| formula | space group | functional | remark | total magnetic moment per atom [μ_B/atom] |
|---|---|---|---|---|
| TiCo5Bi | P4/mmm | r2SCAN meta-GGA | the magnetic order is undecided | 0.96 |
| cubic Fe$_{3}$In | Pm$\bar{3}$m | r2SCAN meta-GGA | - | 1.94 |
| Sr2MoO4 | Pccn | r2SCAN+U | - | 0.00 |
| monoclinic BaZnSbTe$_{4}$ | P2$_{1}$/c | r2SCAN+rVV10 | - | 0.00 |
| tetragonal Co$_{2}$RuSb$_{4}$ | I4/mmm | r2SCAN+rVV10 | the magnetic order is undecided | 0.07 |
| In2RuO5 | P-3m1 | r2SCAN meta-GGA | the magnetic order is undecided | 0.00 |
| monoclinic Ni$_{2}$Au$_{2}$Se$_{5}$ | P2$_{1}$/m | r2SCAN+rVV10 | the magnetic order is undecided | 0.04 |
| cubic Fe$_{5}$Al$_{6}$Si$_{2}$ | I$\bar{4}$3m | r2SCAN meta-GGA | - | 0.00 |
| triclinic Fe$_{4}$Mo$_{2}$O$_{9}$ | P$\bar{1}$ | r2SCAN+U | - | 0.27 |
| NbCu4 | Immm | r2SCAN meta-GGA | - | 0.00 |
| orthorhombic WMn$_{2}$B$_{2}$ | Cmmm | r2SCAN meta-GGA | - | 0.65 |
| orthorhombic SrLa$_{2}$Cu$_{3}$O$_{7}$ | Pbam | r2SCAN+U | - | 0.00 |
| tetragonal Ni$_{2}$Pd$_{3}$Cu | P4/mmm | r2SCAN meta-GGA | the magnetic order is undecided | 0.43 |
| orthorhombic MgTi$_{2}$O$_{4}$ | Imm2 | r2SCAN+U | - | 0.00 |
| orthorhombic Rh$_{7}$V$_{3}$O$_{20}$ | Cmmm | r2SCAN meta-GGA | - | 0.08 |
| monoclinic CrGeO$_{3}$(OH) | Cc | r2SCAN meta-GGA | - | 0.00 |
| orthorhombic phosphorus pentoxide | Fdd2 | r2SCAN meta-GGA | - | 0.00 |
| rhombohedral NiMnAl$_{2}$O$_{6}$ | R3 | HSE06 hybrid DFT | the magnetic order is undecided | 0.10 |
| BaMo2O7 | Cmc21 | r2SCAN meta-GGA | - | 0.00 |
| orthorhombic Mo$_{3}$Mn$_{6}$InSi$_{2}$ | Immm | r2SCAN meta-GGA | - | 0.00 |
| monoclinic SrSnO | C2/m | r2SCAN meta-GGA | - | 0.00 |
| trigonal V$_{2}$CS$_{2}$ | P$\bar{3}$m1 | r2SCAN meta-GGA | - | 0.00 |
| monoclinic CaAgCuCl$_{4}$ | C2/m | r2SCAN meta-GGA | - | 0.00 |
| monoclinic PdAgGa$_{2}$ | C2/m | r2SCAN meta-GGA | - | 0.00 |
| orthorhombic Sc$_{2}$Te$_{2}$S | Pbcn | r2SCAN+rVV10 | - | 0.00 |
| trigonal Ni$_{2}$Pd$_{7}$Te | P$\bar{3}$ | DFT (PBEsol) | the magnetic order is undecided | 0.21 |
| monoclinic GeSi$_{2}$P$_{4}$ | C2/m | r2SCAN+rVV10 | - | 0.00 |
| hexagonal GdCu$_{3}$O$_{3}$ | P6$_{3}$/mmc | r2SCAN meta-GGA | - | 0.10 |
| rhombohedral Ni$_{2}$MnGeO$_{6}$ | R$\bar{3}$ | r2SCAN+U | - | 0.00 |
| monoclinic Ag$_{2}$TaSbO$_{6}$ | C2/m | r2SCAN meta-GGA | - | 0.00 |
| trigonal Li$_{3}$Te$_{2}$ | P$\bar{3}$m1 | r2SCAN meta-GGA | - | 0.00 |
| hexagonal Mo$_{3}$PN$_{4}$ | P6$_{3}$/mcm | r2SCAN+rVV10 | - | 0.00 |